amorphous In-Zn-O with In:Zn = 2:1, mean spectrum of 8 random O atoms, defect-free quenched configuration #6, spectral broadening 1 eV, measured ZnO peak used as the energy calibration standard
functional: r²SCAN with a full core hole
remark: not checked against measurements; a learned potential made the glass
peak absorption cross section at the oxygen K edge (1st peak out of 2): 0.97 Mb
O K-edge XANES peak height (absolute cross section, 2nd of 2 peaks): 0.78 Mb

amorphous In-Ga-O with In:Ga = 1:5, O atom (neighbours Ga at 1.88 Å (which has 4 O), Ga at 1.89 Å (4 O), Ga at 1.98 Å (4 O); 2.21 Å from the defect) at an O vacancy (charge +2; the missing O was bonded to 1 In and 2 Ga; nearest metals Ga at 2.1 Å, Ga at 2.4 Å, In at 2.5 Å, Ga at 3.6 Å and Ga at 3.6 Å), smeared by 1 eV, energy axis anchored to the peak position measured for ZnO
functional: r²SCAN with half a core hole
remark: not checked against measurements; a learned potential made the glass; includes a lasting rearrangement of the glass
peak absorption cross section at the oxygen K edge (1st peak out of 2): 1.35 Mb
O K-edge XANES peak height (absolute cross section, 2nd of 2 peaks): 1.13 Mb

amorphous In-Ga-Zn oxide (In:Ga:Zn = 2:1:2), O atom (neighbours Ga at 1.89 Å (which has 4 O), Ga at 1.90 Å (5 O), In at 2.33 Å (6 O), In at 2.48 Å (6 O)), defect-free, quenched sample 7, 1 eV broadening, energy scale calibrated to ZnO's measured peak
functional: LAK with a full core hole on r²SCAN geometries
remark: not checked against measurements; a learned potential made the glass
peak absorption cross section at the oxygen K edge (1st peak out of 3): 1.38 Mb
O K-edge XANES peak height (absolute cross section, 2nd of 3 peaks): 0.83 Mb
O K-edge XANES intensity at the top of peak 3 of 3 (as a cross section): 0.49 Mb

amorphous In-Zn oxide (In:Zn = 5:1), O atom (neighbours Zn at 1.92 Å (which has 4 O), In at 2.05 Å (5 O), In at 2.12 Å (5 O); 2.47 Å from the defect) at an O vacancy (charge +2; the missing O was bonded to 3 In; nearest metals In at 2.2 Å, In at 2.4 Å, In at 2.7 Å, Zn at 2.9 Å and In at 3.4 Å), 1 eV broadening, energy scale calibrated to ZnO's measured peak
functional: LAK with a full core hole on r²SCAN geometries
remark: not checked against measurements; a learned potential made the glass
peak absorption cross section at the oxygen K edge (1st peak out of 3): 0.81 Mb
O K-edge XANES peak height (absolute cross section, 2nd of 3 peaks): 0.53 Mb
O K-edge XANES intensity at the top of peak 3 of 3 (as a cross section): 0.52 Mb

amorphous Ga-Zn-O with Ga:Zn = 1:1, O atom (of a hydroxyl; neighbours Ga at 1.86 Å (which has 4 O), Zn at 1.95 Å (4 O); H at 0.973 Å; 0.97 Å from the defect) at interstitial H (charge +1; as a hydroxyl; nearest metals Ga at 2.4 Å, Zn at 2.6 Å, Zn at 2.9 Å, Ga at 3.2 Å and Zn at 3.2 Å), smeared by 1 eV, energy axis anchored to the peak position measured for ZnO
functional: LAK with a full core hole on r²SCAN geometries
remark: not checked against measurements; a learned potential made the glass; includes a lasting rearrangement of the glass
peak absorption cross section at the oxygen K edge (1st peak out of 2): 1.49 Mb
O K-edge XANES peak height (absolute cross section, 2nd of 2 peaks): 0.43 Mb

amorphous In-Ga-Zn oxide (In:Ga:Zn = 5:1:6), O atom (neighbours Zn at 2.01 Å (which has 4 O), In at 2.09 Å (4 O), In at 2.24 Å (5 O), In at 2.28 Å (6 O); 2.61 Å from the defect) at an O vacancy (charge 0; the missing O was bonded to 3 In and 1 Zn; nearest metals Zn at 1.6 Å, In at 2.1 Å, In at 2.3 Å, In at 2.8 Å and In at 2.9 Å), 1 eV broadening, energy scale calibrated to ZnO's measured peak
functional: r²SCAN with a full core hole
remark: not checked against measurements; a learned potential made the glass
peak absorption cross section at the oxygen K edge (1st peak out of 4): 1.14 Mb
O K-edge XANES peak height (absolute cross section, 2nd of 4 peaks): 0.65 Mb
O K-edge XANES intensity at the top of peak 3 of 4 (as a cross section): 0.47 Mb
O K-edge XAS intensity at the top of peak 4 of 4 (as a cross section): 0.45 Mb

amorphous In-Ga-Zn-O (In:Ga:Zn = 2:3:1), O atom (neighbours Ga at 1.97 Å (which has 5 O), Ga at 2.02 Å (5 O), In at 2.29 Å (6 O), In at 2.31 Å (6 O)), defect-free quenched model 2 in its rearranged, lower-energy state, convolved with a 1 eV broadening function, energy axis calibrated on the observed ZnO peak
functional: r²SCAN with half a core hole
remark: not checked against measurements; a learned potential made the glass
peak absorption cross section at the oxygen K edge (1st peak out of 3): 1.67 Mb
O K-edge XANES peak height (absolute cross section, 2nd of 3 peaks): 0.91 Mb
O K-edge XANES intensity at the top of peak 3 of 3 (as a cross section): 0.72 Mb

melt-quenched amorphous InGaZnO4 (quench rate 3 K/ps), O atom (of a hydroxyl; neighbours Ga at 1.89 Å (which has 4 O), Zn at 2.03 Å (4 O), Zn at 2.13 Å (5 O); H at 1.018 Å; 1.02 Å from the defect) at interstitial H (charge +1; as a hydroxyl; nearest metals Ga at 2.2 Å, Zn at 2.4 Å, Zn at 2.4 Å, Zn at 2.5 Å and In at 2.7 Å), smeared by 1 eV, energy axis anchored to the peak position measured for ZnO
functional: r²SCAN with half a core hole
remark: not checked against measurements; a learned potential made the glass
σ_abs at the only O K-edge peak: 1.78 Mb

amorphous In-Ga-Zn-O (In:Ga:Zn = 1:4:1), O atom (neighbours Ga at 1.83 Å (which has 4 O), Ga at 1.99 Å (5 O), Zn at 2.09 Å (4 O); 3.23 Å from the defect) at an O vacancy (charge 0; the missing O was bonded to 2 Ga and 1 Zn; nearest metals Zn at 1.3 Å, Ga at 1.5 Å, Ga at 2.9 Å, Ga at 3.2 Å and Ga at 3.3 Å), smeared by 1 eV, energy axis anchored to the peak position measured for ZnO
functional: LAK with a full core hole on r²SCAN geometries
remark: not checked against measurements; a learned potential made the glass
peak absorption cross section at the oxygen K edge (1st peak out of 3): 1.26 Mb
O K-edge XANES peak height (absolute cross section, 2nd of 3 peaks): 0.56 Mb
O K-edge XANES intensity at the top of peak 3 of 3 (as a cross section): 0.54 Mb

amorphous In-Ga-O with In:Ga = 1:1, O atom (of a hydroxyl; neighbours Ga at 2.10 Å (which has 5 O), In at 2.19 Å (6 O), In at 2.28 Å (6 O); H at 0.975 Å; 0.98 Å from the defect) at interstitial H (charge +1; as a hydroxyl; nearest metals In at 2.5 Å, Ga at 2.7 Å, In at 2.7 Å, In at 2.8 Å and Ga at 2.9 Å), smeared by 1 eV, energy axis anchored to the peak position measured for ZnO
functional: r²SCAN with half a core hole
remark: not checked against measurements; a learned potential made the glass
peak absorption cross section at the oxygen K edge (1st peak out of 3): 0.95 Mb
O K-edge XANES peak height (absolute cross section, 2nd of 3 peaks): 1.22 Mb
O K-edge XANES intensity at the top of peak 3 of 3 (as a cross section): 0.89 Mb

amorphous In-Ga oxide (In:Ga = 1:2), O atom (neighbours Ga at 1.88 Å (which has 4 O), Ga at 1.96 Å (5 O), Ga at 2.03 Å (5 O), In at 2.33 Å (6 O)), defect-free, quenched sample 3, 1 eV broadening, energy scale calibrated to ZnO's measured peak
functional: r²SCAN with half a core hole
remark: not checked against measurements; a learned potential made the glass
peak absorption cross section at the oxygen K edge (1st peak out of 3): 1.68 Mb
O K-edge XANES peak height (absolute cross section, 2nd of 3 peaks): 0.99 Mb
O K-edge XANES intensity at the top of peak 3 of 3 (as a cross section): 0.54 Mb

amorphous In-Ga-Zn oxide (In:Ga:Zn = 3:2:1), O atom (neighbours Ga at 1.84 Å (which has 4 O), In at 2.12 Å (5 O), In at 2.21 Å (6 O); 2.47 Å from the defect) at an O vacancy (charge 0; the missing O was bonded to 2 In and 2 Ga; nearest metals Ga at 1.7 Å, Ga at 1.8 Å, In at 2.0 Å, In at 2.4 Å and In at 3.5 Å), 1 eV broadening, energy scale calibrated to ZnO's measured peak
functional: LAK with a full core hole on r²SCAN geometries
remark: not checked against measurements; a learned potential made the glass; includes a lasting rearrangement of the glass
peak absorption cross section at the oxygen K edge (1st peak out of 2): 1.13 Mb
O K-edge XANES peak height (absolute cross section, 2nd of 2 peaks): 0.74 Mb